DFT results

According to r2SCAN meta-GGA, Ti3SiC in Cmcm, no. 63 has a B0 of 174 GPa.
According to r2SCAN meta-GGA, Sr3Cu4Ge4 in Immm, no. 71 has a B0 of 68 GPa.
According to r2SCAN meta-GGA, Mn3FeAl4 in I4/mmm, no. 139 has a B0 of 104 GPa.
At the r2SCAN meta-GGA level, Mn5Ga2Al in I4/mmm, no. 139 shows a B0 of 73 GPa.
At the r2SCAN meta-GGA level, InIrO4 in P21/c shows a B0 of 205 GPa.
According to r2SCAN meta-GGA, Ba4Ga3Si in Pmm2, no. 25 (no spin) has a B0 of 24 GPa.
At the r2SCAN meta-GGA level, MnNi4 in I4/m, no. 87 shows a B0 of 188 GPa.
According to r2SCAN+rVV10, Ga2SiS in P-3m1 has a B0 of 43 GPa.
According to r2SCAN+rVV10, zinc-blende CdSe in F-43m, no. 216 has a B0 of 54 GPa. As measured, CdSe (P63mc) has a bulk modulus of 53.2 GPa (ultrasonics).
According to r2SCAN meta-GGA, Th2AsON in P3m1, no. 156 has a B0 of 135 GPa.
At the r2SCAN meta-GGA level, alpha-CsSb shows a B0 of 12 GPa.
According to r2SCAN meta-GGA, BaSrSiO4 in P21/m has a B0 of 58 GPa.
According to r2SCAN meta-GGA, NiPtSn2 in P-3m1, no. 164 has a B0 of 134 GPa.
At the r2SCAN meta-GGA level, InNb3O9 in P21, no. 4 shows a B0 of 92 GPa.
At the r2SCAN meta-GGA level, NiPd in R-3m, no. 166 shows a B0 of 185 GPa.
At the r2SCAN meta-GGA level, Cr2TiSe4 in C2/m shows a B0 of 73 GPa.
At the r2SCAN+rVV10 level, RbSc2F7 in Cmmm shows a B0 of 87 GPa.
At the r2SCAN+rVV10 level, Cs2LiSb in Cmcm, no. 63 shows a B0 of 14 GPa.
At the r2SCAN meta-GGA level, Ag2BeSiS4 in Pc shows a B0 of 73 GPa.
At the r2SCAN meta-GGA level, K4CdP2 in R-3m shows a B0 of 18 GPa.
At the r2SCAN meta-GGA level, BaSr2O3 in P-3m1, no. 164 shows a B0 of 86 GPa.
At the r2SCAN meta-GGA level, γ-ZrNiH3 shows a B0 of 161 GPa.
At the r2SCAN meta-GGA level, Ba2In2O5 in Ima2, no. 46 shows a B0 of 103 GPa.
At the r2SCAN meta-GGA level, Rb2Te in P63/mmc, no. 194 shows a B0 of 14 GPa.
At the r2SCAN meta-GGA level, Ti3Sn in Pm-3m shows a B0 of 109 GPa.
According to r2SCAN meta-GGA, CrGa4 in Im-3m, no. 229 has a B0 of 101 GPa.
At the r2SCAN meta-GGA level, double perovskite Ba2YNbO6 shows a B0 of 148 GPa.
At the r2SCAN meta-GGA level, K2Mg3H8 in Cmmm, no. 65 shows a B0 of 39 GPa.
At the r2SCAN meta-GGA level, Mn5Co3 in P4/mmm, no. 123 shows a B0 of 136 GPa.
According to r2SCAN meta-GGA, Ag2ZrTeO6 in R-3, no. 148 has a B0 of 177 GPa.
At the r2SCAN meta-GGA level, andalusite (Al2SiO5) shows a B0 of 159 GPa. Measurements on it find a bulk modulus of 165.9 GPa (andalusite, single crystal, Voigt average from single-crystal constants, Brillouin scattering).
At the r2SCAN+rVV10 level, PbSnS2 in Pmc21, no. 26 shows a B0 of 37 GPa.